DFT results

| Crystal | Space group | System | Theory | Remark | Result |
|---|---|---|---|---|---|
| a-In-Sn-Zn-O with an In:Sn:Zn atomic ratio of 4:1:1 | - | - | DFT (r2SCAN) | a learned potential made the glass; not checked against measurements | percentage of 2-coordinated O 0 %; percentage of 3-coordinated O 37 %; percentage of 4-coordinated O 62 %; percentage of 5-coordinated O 0 % |
| shorted capacitor of wurtzite Al0.67Sc0.33N (0001) on Pt(111) and under Al(111) | - | 8 cation planes thick, ordered alloy with zigzag chains of the rarer cation, fcc Pt and fcc Al strained to fit the film, abrupt single-domain model | LDA on r²SCAN+rVV10 geometries | not checked against measurements; an electrode reconstructed | polarisation-induced change in mean electron barrier Δφn (both interfaces, up state minus down state) -0.30 eV; energy of the up-polarized state relative to the down-polarized state 2.04 J/m2 |
| the gas-phase reaction AlCl2(NMe2) → AlCl(NMe2) + Cl | - | - | a collision-limit estimate on ωB97M(2)//PBE0-D3(BJ) | not checked against measurements | upper-limit estimate of log10(k∞ / s⁻¹) at T = 200 °C -37.2; upper-limit estimate of log10(k∞ / s⁻¹) at T = 300 °C -27.7; upper-limit estimate of log10(k∞ / s⁻¹) at T = 400 °C -21.1 |
| diamond cubic Si | Fd-3m | N on Si's site next to Sb on Si's site, charge 0, C3v symmetry, local vibrational mode: the only one, 2-fold degenerate | PBEsol at r²SCAN's lattice | - | harmonic mode frequency ω (64-site supercell, Brillouin zone sampled at one point) 685 cm^-1 |
| 1,2,4-triazole adsorbed on bare Cu2O(111) | - | non-dissociative adsorption, θ = 0.81 nm⁻² | r²SCAN+rVV10 | - | net charge of the adsorbed species by Bader partitioning 0.08 e; adsorption-induced vacuum level shift -0.30 eV |
| N_O in a stack of (010)-oriented m-HfO₂ between (001)-oriented TiN electrodes with an O excess of 3.7 nm⁻² | - | distance to the outermost electrode plane 2.1 Å, interface 1, neighbours: 2 Hf, 1 Ti, sheet density 9.4×10¹³ cm⁻² | DFT (r2SCAN) | one site in one model | defect-to-electrode electron transfer (Bader charge analysis) -0.25; nearest-neighbor distance of the N atom, to Ti 1.84 Å; Bader charge of the N atom -1.63 e |
| unsupported 6-cation-layer (011) slab cleaved from ferroelectric o-Hf₀.₅Zr₀.₅O₂ (Pca21) | - | polar c axis, alternating Hf/Zr planes, 1 × (F⁻ added to the positive face, O → F on the negative face) per 37 Å² surface cell | r²SCAN+rVV10 | not checked against measurements | expansion (+) or contraction (−) of the 1–2 cation layer spacing relative to bulk (numbering starts at the face the polarization points toward) -22.5 %; expansion (+) or contraction (−) of the 2–3 cation layer spacing relative to bulk (numbering starts at the face the polarization points toward) 11.9 %; expansion (+) or contraction (−) of the 3–4 cation layer spacing relative to bulk (numbering starts at the face the polarization points toward) -4.1 %; expansion (+) or contraction (−) of the 4–5 cation layer spacing relative to bulk (numbering starts at the face the polarization points toward) 6.2 %; expansion (+) or contraction (−) of the 5–6 cation layer spacing relative to bulk (numbering starts at the face the polarization points toward) -10.6 % |
| t-HfO₂ (001) slab in vacuum (P42/nmc, 6 cation layers) | - | indexed in a 3.6 × 3.6 × 5.2 Å basis, double-sided replacement of oxygen with NH, 2 per side per 25 Å² cell | r²SCAN+rVV10 | not checked against measurements; it may have no barrier to the lower form; sensitive to the arrangement of H; only metastable; the k-mesh can miss a band edge | mean ionization potential (IP) of the top and bottom surfaces 4.55 eV; electron affinity averaged over both surfaces 1.62 eV; computed band gap (counting any surface states) 2.93 eV |
| Al | Fm-3m | interstitial O at the intrinsic stacking fault on (111) | r²SCAN (VASP) | - | QTAIM charge of O at the energetically most favorable site in the fault -1.9 e; closest oxygen–aluminum contact at the energetically preferred site inside the fault 1.868 Å; oxygen Bader net charge away from the fault (bulk-like site) -1.9 e; distance from O to its nearest Al neighbor in the bulk-like region far from the fault 1.865 Å; relaxation volume at a bulk-like site far from the fault plane 9.4 Å3 |
| Ar–La pair (neutral atoms, isolated) | - | energy: CM frame, scattering: classical, potential: repulsive part, state: lowest found | scalar-relativistic CCSD(T) | not checked against measurements; less sure, as one determinant describes the pair poorly | cross section for momentum transfer at an energy of 100 eV 5.03 Å²; cross section for momentum transfer at an energy of 300 eV 2.94 Å²; cross section for momentum transfer at an energy of 1000 eV 1.44 Å²; cross section for momentum transfer at an energy of 3000 eV 0.705 Å² |
| gas-phase reaction In(nPr)Cl2 → InHCl2 + propene | - | - | CCSD(T)//PBE0-D3(BJ) | not checked against measurements | ΔH^‡(298 K), single step 192.4 kJ mol⁻¹ |
| CaF₂ (calcium difluoride) | Fm3̄m, No. 225 | Niᵢ | G₀W₀@r²SCAN + r²SCAN relaxation energies | a lower state may be missing; less sure for a partly filled d or f shell; a charge may not be stable; the host's gap may be too narrow; the guest may have taken a host atom's site; not converged with the cell's size; not checked against measurements | acceptor ionization energy (0/-1) 9.80 eV; double acceptor level (-1/-2) above Ev 10.31 eV |
| SiH₂Cl(ads) → SiH₂(ads) + Cl(ads) on Si-terminated IrSi(011) (axes b < a < c) | - | - | r²SCAN+rVV10//rev-vdW-DF2 | the same calculation in rev-vdW-DF2 missed its lab check | forward barrier Ea,fwd, referenced to the adsorbed reactant 0.12 eV |
| rutile TiO2 with 1 Y for Ti and 1 Ta for Ti in 8 formula units | - | lowest arrangement found, stress-free, space group Cm, the ideal rutile cell's axes a ≤ b | r²SCAN+rVV10 | this method missed its lab check; the cell is polar, so this may be a frozen ferroelectric's response; undoped rutile TiO2 comes out much too soft | frequency of the a-polarised soft phonon 26 cm^-1; soft-mode frequency along the b axis 26 cm^-1; ω_soft (E ∥ c) 91 cm^-1; fraction of the a-axis ionic permittivity due to the soft mode 0.37; soft-mode fraction of the ionic dielectric tensor component ε_ion,bb 0.37; Δε_soft/ε_ion along c 0.48 |
| the reaction SiH4* → SiH3* + H* on Ni/Si-terminated NiSi(010) (axes b < a < c) | - | - | harmonic transition-state theory on optB88-vdW//rev-vdW-DF2 | the same calculation in rev-vdW-DF2 missed its lab check on barriers | log10 of the rate constant of the forward reaction in s⁻¹ at 200 °C 12.0; log10 of the rate constant of the forward reaction in s⁻¹ at 300 °C 12.2; log10 of the rate constant of the forward reaction in s⁻¹ at 400 °C 12.4; log10 of the reaction probability per incident gas molecule at 300 °C 0.0 |
| Ge-alloyed polar Pca2₁ Hf₀.₅Zr₀.₅O₂ with Ge on 6.25% of cation sites | - | biaxially strained (-1%) (111) film, single Hf₁₅Zr₁₅Ge₂O₆₄ SQS, coherent polarization reversal by exchange of the polar and nonpolar spacer layers | r²SCAN+rVV10 | this method missed its lab check; real films switch at far lower fields | ideal coercive field from the steepest point of the switching energy profile, forward 8.6 MV/cm; backward intrinsic coercive field (maximum-slope estimate from the switching path) 9.1 MV/cm |